crystal; space group; functional; remark; result
Zn3Te2O; Cmc21; PET-MAD-S 1.6 (machine-learned potential); -; "polycrystalline shear modulus in the Voigt-Reuss-Hill approximation 31.32 GPa; VRH Young's modulus 81.78 GPa; maximum zone-centre phonon frequency ω_max of the modelled cell 442.6 cm^-1; mixing energy relative to ZnO and ZnTe in the P63mc structure 128.4 meV/atom; polycrystalline Poisson's ratio ν (Hill average) 0.306; polycrystalline longitudinal sound velocity 4.297 km/s"
Hg3Se2Te; P3m1; PET-OMAD-S (machine-learned potential); -; "polycrystalline shear modulus in the Voigt-Reuss-Hill approximation 12.49 GPa; VRH Young's modulus 34.34 GPa; elastic stiffness constant C11 62.85 GPa; elastic stiffness constant C12 41.03 GPa; elastic stiffness constant C13 31.47 GPa; elastic stiffness constant C33 78.35 GPa"
In4NP2As; P-4m2; PET-OMat-S (machine-learned potential); -; "polycrystalline shear modulus in the Voigt-Reuss-Hill approximation 32.17 GPa; VRH Young's modulus 82.72 GPa; elastic stiffness constant C11 117.7 GPa; elastic stiffness constant C12 29.93 GPa; elastic stiffness constant C13 49.52 GPa; elastic stiffness constant C33 86.69 GPa"
TiPt3S8; P-3m1; rVV10; -; "polycrystalline shear modulus in the Voigt-Reuss-Hill approximation 31.11 GPa; VRH Young's modulus 77.15 GPa; elastic stiffness constant C11 168.9 GPa; elastic stiffness constant C12 51.11 GPa; elastic stiffness constant C13 26.03 GPa; elastic stiffness constant C33 35.40 GPa"
Al5P3As2; I-4m2; PET-OMat-S (machine-learned potential); -; "polycrystalline shear modulus in the Voigt-Reuss-Hill approximation 43.26 GPa; VRH Young's modulus 109.0 GPa; elastic stiffness constant C11 142.1 GPa; elastic stiffness constant C12 29.50 GPa; elastic stiffness constant C13 55.70 GPa; elastic stiffness constant C33 114.9 GPa"
ZnAlNO; Pca21; SevenNet-l3i5 (machine-learned potential); -; "polycrystalline shear modulus in the Voigt-Reuss-Hill approximation 72.68 GPa; VRH Young's modulus 189.0 GPa; polycrystalline Poisson's ratio ν (Hill average) 0.300; polycrystalline longitudinal sound velocity 7.570 km/s; transverse sound velocity vt of the polycrystalline aggregate 4.043 km/s; Debye temperature (elastic) 597.0 K"
SnPbGe2Si8; P1; PBEsol; doubtful: it relaxed to a cell whose proportions differ from the given one's by over 8%; "polycrystalline shear modulus in the Voigt-Reuss-Hill approximation 48.33 GPa; VRH Young's modulus 119.4 GPa; maximum zone-centre phonon frequency ω_max of the modelled cell 496.1 cm^-1; mixing energy relative to SnGeSi4 and PbGeSi4 in the Cm structure 0.443 meV/atom; polycrystalline Poisson's ratio ν (Hill average) 0.235; polycrystalline longitudinal sound velocity 5.746 km/s"
K2ThAu2Te4; C2/m; PET-MAD-S 1.6 (machine-learned potential); doubtful: the cell is unstable against strain in DFT; "polycrystalline shear modulus in the Voigt-Reuss-Hill approximation 7.50 GPa; VRH Young's modulus 19.81 GPa; polycrystalline Poisson's ratio ν (Hill average) 0.320; polycrystalline longitudinal sound velocity 2.115 km/s; transverse sound velocity vt of the polycrystalline aggregate 1.089 km/s; Debye temperature (elastic) 110.5 K"
Zr3RuCd2; P4/mmm; PET-OMat-S (machine-learned potential); -; "polycrystalline shear modulus in the Voigt-Reuss-Hill approximation 25.17 GPa; VRH Young's modulus 69.76 GPa; elastic stiffness constant C11 142.8 GPa; elastic stiffness constant C12 89.08 GPa; elastic stiffness constant C13 87.92 GPa; elastic stiffness constant C33 110.8 GPa"
MnBeGeSiAs4; I-4; SevenNet-l3i5 (machine-learned potential); -; "polycrystalline shear modulus in the Voigt-Reuss-Hill approximation 22.42 GPa; VRH Young's modulus 60.65 GPa; elastic stiffness constant C11 86.77 GPa; elastic stiffness constant C12 59.12 GPa; elastic stiffness constant C13 57.65 GPa; elastic stiffness constant C33 94.98 GPa"
Cd3ZnSTe3; P3m1; PET-OMat-S+D3(BJ) (machine-learned potential); -; "polycrystalline shear modulus in the Voigt-Reuss-Hill approximation 13.88 GPa; VRH Young's modulus 37.75 GPa; elastic stiffness constant C11 64.56 GPa; elastic stiffness constant C12 37.74 GPa; elastic stiffness constant C13 29.30 GPa; elastic stiffness constant C33 81.92 GPa"
BaAgO4; P-1; LC-ωPBE; -; "polycrystalline shear modulus in the Voigt-Reuss-Hill approximation 20.20 GPa; VRH Young's modulus 54.04 GPa; maximum zone-centre phonon frequency ω_max of the modelled cell 1340 cm^-1; polycrystalline Poisson's ratio ν (Hill average) 0.338; polycrystalline longitudinal sound velocity 3.867 km/s; transverse sound velocity vt of the polycrystalline aggregate 1.914 km/s"